DFT results

4H-SiC(0001̄):F (1 F per top C), etch step (*Si)3CF + HF(g) → (*Si)2CHF + *SiF (HF breaking the C-Si back bond), cell area 0.98 nm² by r2SCAN+rVV10 (remark: on the hexagonally stacked one of this polytype's two terraces) → ZPE correction to E_ads (before reaction) 0.02 eV
bare Pt(111), reaction MoOCl4 → MoOCl3* + Cl* (dissociative adsorption), 1.07 nm² cell by r2SCAN+rVV10 (remark: its electronic state is in doubt) → ΔZPE_ads before reaction 0.00 eV
α-cristobalite SiO₂(101) at a hydroxyl coverage of 4.9 nm⁻² (one OH per silanol Si), reaction O-SiH2I* + OH → O-SiHI* + H2O (hydrogen abstraction by a radical; following O-H* + SiH2I2 → O-SiH2I* + HI; the grafted Si is bonded to one O of the surface), cell area 1.63 nm² by r2SCAN+rVV10 (remark: no other adsorption site was searched) → ZPE correction to E_ads (before reaction) 0.07 eV
hydroxylated anatase TiO₂(001) with 4.7 terminal OH/nm², etch step *Ti + *OH + HF(g) → *Ti-F + H2O(g) (HF turning OH into H2O), 1.28 nm² supercell by r2SCAN+rVV10 → zero-point energy correction to the pre-reaction adsorption energy 0.08 eV, ΔE_ZPE for the reaction, from isolated reactants to isolated products 0.00 eV
hydroxylated β-Ga₂O₃(010) facet with 5.8 terminal OH and 5.8 bridging OH per square nanometre, reaction O-H* + SiCl4 → O-SiCl3* + HCl (first ligand exchange), cell area 1.37 nm² by r2SCAN+rVV10 (remark: includes a rearrangement of the surface; other bonds change too) → ZPE correction to E_ads (before reaction) 0.10 eV
bare β-Si3N4(0001), reaction ZrCl4 → ZrCl3* + Cl* (dissociative adsorption), cell area 1.50 nm² by r2SCAN+rVV10 → ZPE correction to E_ads (before reaction) 0.08 eV
Ge(110)-Cl surface, reaction Si2H6(g) + Cl* → SiH3* + SiH3Cl(g) (exchange with a surface group; the two bonds swap partners) at a surface Ge atom, 1.36 nm² supercell by r2SCAN+rVV10 (remark: includes the strain of a crowded layer) → ΔZPE_ads before reaction 0.01 eV, change in zero-point energy from the separated reactants to the separated products 0.05 eV
silicon (100)-(2×1) with a single chlorine on each dimer atom, etch step (*Si)2(*SiCl)SiCl + Br(g) → Si-Br-Si, with the radical bridging the two atoms whose bond has parted (Br• breaking the Si-Si dimer bond), 1.18 nm² supercell by r2SCAN+rVV10 (remark: without the halogen atom's spin-orbit coupling) → zero-point energy correction to the pre-reaction adsorption energy 0.01 eV
clean MgO(100) surface, ligand transfer O* + BF3 → O-BF2* + F*, which hands F to a top Mg atom (originally bonded to 5 O), 1.41 nm² supercell by r2SCAN+rVV10 → zero-point energy correction to the pre-reaction adsorption energy 0.04 eV, change in zero-point energy from the separated reactants to the product 0.02 eV
fluorinated m-HfO₂(1̄11) with 18.3 F/nm², ligand transfer F* + SnCl4 → Cl* + SnFCl3, which hands Cl to a top Hf atom (originally bonded to 5 F and 3 O), 1.31 nm² supercell by r2SCAN+rVV10 (remark: the starting site has a lower form; the surface is metastable, as it has a lower form) → zero-point energy correction to the pre-reaction adsorption energy 0.01 eV, ΔE_ZPE for the reaction, from isolated reactants to isolated products -0.01 eV